Crystal & System & Method & Remark & QTAIM charge of Co [e] & M$_{tot}$ [Bohr magnetons] \\
\hline
added Co atom in a-Ta$_3$N$_5$ & charge +1 e, most stable site in each amorphous cell, cell-averaged & r2SCAN & a learned potential made the glass & 0.88 & 2 \\